Calculated properties

r²SCAN+rVV10, averaged at 300 K gives hexagonal InGaSe3 in P61, No. 169 a ⟨mh*⟩ of 2.15 mₑ.
r²SCAN+rVV10, averaged at 300 K predicts that hexagonal InAlO3 in P63/mmc, No. 194 has a ⟨mh*⟩ of 2.00 mₑ.
r²SCAN+rVV10, without spin-orbit coupling, averaged at 300 K, over all directions predicts that rhombohedral CdIn4P4S in R3m, No. 160 has a ⟨mh*⟩ of 0.70 mₑ.
r²SCAN, averaged at 300 K, over all directions gives orthorhombic YRhO3 in Pnma, No. 62 a ⟨mh*⟩ of 2.52 mₑ.
r²SCAN, averaged at 300 K, over all directions gives rhombohedral ScWN3 in R3c, No. 161 a ⟨mh*⟩ of 1.79 mₑ.
r²SCAN, averaged at 300 K, over all directions gives Ca5(PO4)3F in P63/m a ⟨mh*⟩ of 11.00 mₑ.
r²SCAN, averaged at 300 K, over all directions predicts that monoclinic CaGe4O9 in C2, No. 5 has a ⟨mh*⟩ of 8.65 mₑ.
r²SCAN, averaged at 300 K, over all directions predicts that rhombohedral Sc2GeTe4 in R-3m, No. 166 has a ⟨mh*⟩ of 0.45 mₑ.
r²SCAN+rVV10, averaged at 300 K predicts that alpha-Zr(SO4)2 has a ⟨mh*⟩ of 6.63 mₑ.
r²SCAN, averaged at 300 K, over all directions predicts that BaReN3 in C2/c has a ⟨mh*⟩ of 5.34 mₑ.
r²SCAN+rVV10, averaged at 300 K predicts that monoclinic YMoN3 in C2/c, No. 15 has a ⟨mh*⟩ of 1.10 mₑ.
r²SCAN, averaged at 300 K, over all directions predicts that Lu3Ga5O12 garnet has a ⟨mh*⟩ of 5.31 mₑ.
r²SCAN, averaged at 300 K, over all directions gives orthorhombic BeB2C2 in Pmmn, No. 59 a ⟨mh*⟩ of 0.73 mₑ.
r²SCAN, averaged at 300 K, over all directions gives monoclinic TiW2O8 in C2/c, No. 15 a ⟨mh*⟩ of 2.83 mₑ.
r²SCAN+rVV10, averaged at 300 K predicts that tetragonal Zn2TeSe in P-4m2, No. 115 has a ⟨mh*⟩ of 0.48 mₑ.
r²SCAN+rVV10, without spin-orbit coupling, averaged at 300 K gives monoclinic Hg3SbBr2Cl in Pm, No. 6 a ⟨mh*⟩ of 0.19 mₑ.
r²SCAN+rVV10, averaged at 300 K predicts that orthorhombic GeS2 has a ⟨mh*⟩ of 7.82 mₑ.
r²SCAN, averaged at 300 K, over all directions predicts that CaSiO3-walstromite has a ⟨mh*⟩ of 3.14 mₑ.
r²SCAN+rVV10, averaged at 300 K predicts that orthorhombic CaRh2O4 in Pnma, No. 62 has a ⟨mh*⟩ of 7.46 mₑ.
r²SCAN, averaged at 300 K, over all directions predicts that rhombohedral Y2(CN2)3 in R-3c, No. 167 has a ⟨mh*⟩ of 2.92 mₑ.
r²SCAN+rVV10, averaged at 300 K gives hexagonal InAlS3 in P61, No. 169 a ⟨mh*⟩ of 2.71 mₑ.
r²SCAN, averaged at 300 K, over all directions predicts that YAlO3 perovskite has a ⟨mh*⟩ of 2.29 mₑ.
r²SCAN+rVV10, averaged at 300 K gives Hf(SO4)2 in Pnma a ⟨mh*⟩ of 7.00 mₑ.
r²SCAN, averaged at 300 K, over all directions gives hexagonal LuGaO3 in P63cm, No. 185 a ⟨mh*⟩ of 5.78 mₑ.
r²SCAN+rVV10, averaged at 300 K gives hexagonal Ga4Se3S in P63mc, No. 186 a ⟨mh*⟩ of 0.43 mₑ.
r²SCAN+rVV10, without spin-orbit coupling, averaged at 300 K, over all directions gives tetragonal Cu2InAlSe4 in I-4, No. 82 a ⟨mh*⟩ of 0.99 mₑ.
r²SCAN+rVV10, averaged at 300 K predicts that hexagonal InGaO3 in P63/mmc, No. 194 has a ⟨mh*⟩ of 2.60 mₑ.
r²SCAN, averaged at 300 K, over all directions predicts that orthorhombic Lu3B5O12 in Pmna, No. 53 has a ⟨mh*⟩ of 7.41 mₑ.
r²SCAN, averaged at 300 K, over all directions predicts that monoclinic ScAl3N4 in Cm, No. 8 has a ⟨mh*⟩ of 3.99 mₑ.
r²SCAN+U+rVV10, without spin-orbit coupling, averaged at 300 K, over all directions predicts that monoclinic K2TiHF7 in P21/m, No. 11 has a ⟨mh*⟩ of 18.49 mₑ.
r²SCAN+rVV10, without spin-orbit coupling, averaged at 300 K, over all directions gives BaPb3Te4 in Cmmm a ⟨mh*⟩ of 0.53 mₑ.
r²SCAN+rVV10, averaged at 300 K predicts that trigonal Bi2Ge2Se5 in P-3m1, No. 164 has a ⟨mh*⟩ of 0.31 mₑ.